Computed values

[DFT (r2SCAN)] NdFe4Sb12 (space group Im-3): E_form = -0.1 eV/atom
[hybrid DFT (HSE06)] Bi2 Ca1 Te4 (space group R-3m, rhombohedral): E_form = -0.7 eV/atom